First-principles data

At the DFT-LDA level, HfSn2PtSe8 (space group P2/m) shows a calculated energy band gap of 0.2 eV. According to DFT (PBEsol), orthorhombic PdSi has a calculated energy band gap of 0.0 eV. In experiments on it, the band gap is 0 eV (B31, a metal, no gap).